Calculated properties

Compound  Symmetry  System  Theory  Theoretical direct band gap [eV]
monoclinic Pb₆S₂Se₃Te  P2/m, monoclinic  -  HSE06 hybrid DFT  0.770
monoclinic K₄HClBr₂  P2/m, monoclinic  -  M06-SX  5.209
wurtzite-derived ZnSiN₂  -  +0.5% biaxial strain parallel to (001)  r2SCAN+D3(BJ)  4.199
Li4HF3  Pm-3m  -  DD-r2SCANH  11.49